Q: What does PBEsol give for the (010) surface plane of Ta₂NbP₃ (Amm2, no. 38) (6.6 Å thick) (remark: doubtful: the cells may differ in a second way, such as a distortion that only some of them made, so their differences needn't come from the stated change)?
A: The density of states within about 0.2 eV of the Fermi energy is 0.569 states/eV per atom.

Q: What does PBEsol give for the (010) surface plane of Na₆ZnSn₂ (C2/m, no. 12) (5.4 Å thick)?
A: The density of states within about 0.2 eV of the Fermi energy is 0.184 states/eV per atom.

Task: estimate the r2SCAN result for the (11-20) surface plane of Ru₂N (R-3m, no. 166) (5.5 Å thick).
Answer: density of states within about 0.2 eV of the Fermi energy 0.790 states/eV per atom

Q: What does PBE give for the (110) surface plane of delta-TiN (6.0 Å thick)?
A: The density of states within about 0.2 eV of the Fermi energy is 0.555 states/eV per atom.

Task: estimate the PBE result for a (110) film of CuAl (about 10 Å thick, with Au for the outermost Al).
Answer: density of states within about 0.2 eV of the Fermi energy 0.321 states/eV per atom

Q: What does PBEsol give for the (010) surface plane of ZrSiC₂ (Pmc2₁, no. 26) (12.5 Å thick) (remark: doubtful: the average over energy may be far from the value at the Fermi level itself, and can even change the other way)?
A: The density of states within about 0.2 eV of the Fermi energy is 0.056 states/eV per atom.

Task: estimate the PBE result for the (010) surface plane of AuCuIn₈ (C222, no. 21) (6.0 Å thick).
Answer: density of states within about 0.2 eV of the Fermi energy 0.511 states/eV per atom

Task: estimate the optB88-vdW result for the (010) surface plane of Ni₃P₂Cl₂ (C2/m, no. 12) (6.3 Å thick).
Answer: density of states within about 0.2 eV of the Fermi energy 0.453 states/eV per atom

Task: estimate the r2SCAN result for the (100) surface plane of LaPd₂Ge₂ (I4/mmm, no. 139) (4.3 Å thick).
Answer: density of states within about 0.2 eV of the Fermi energy 0.742 states/eV per atom

Q: What does PBEsol give for a (100) thin film of FeAs₂ (~10 Å thick, outermost As replaced by Sb)?
A: The density of states within about 0.2 eV of the Fermi energy is 0.664 states/eV per atom, the spin polarisation in the vicinity of the Fermi level is -4.80 % and the maximum site-projected spin moment is 1.170 Bohr magnetons.

Task: estimate the PBE result for the (100) surface plane of TiMo₅ (P2/m, no. 10) (8.3 Å thick).
Answer: density of states within about 0.2 eV of the Fermi energy 0.993 states/eV per atom

Task: estimate the RPBE result for the (100) surface plane of CaMnSi (P4/nmm, no. 129) (7.9 Å thick).
Answer: density of states within about 0.2 eV of the Fermi energy 0.584 states/eV per atom, spin polarisation in the vicinity of the Fermi level 5.65 % and maximum site-projected spin moment 2.760 Bohr magnetons

Task: estimate the PBEsol result for the (11-20) surface of TaMoC2 (P-6m2) (8.9 Å film).
Answer: density of states within about 0.2 eV of the Fermi energy 0.561 states/eV per atom

Task: estimate the r2SCAN+D3(BJ) result for NbWS₄ (Cm, no. 8).
Answer: density of states within about 0.2 eV of the Fermi energy 0.408 states/eV per atom

Q: What does PBE+D3(BJ) give for BaSrSi4 (I-4m2)?
A: The density of states within about 0.2 eV of the Fermi energy is 0.294 states/eV per atom.

Task: estimate the PBE result for α-Pt₂Si.
Answer: density of states within about 0.2 eV of the Fermi energy 0.249 states/eV per atom and mean carrier speed at the Fermi energy 10.58 10⁵ m/s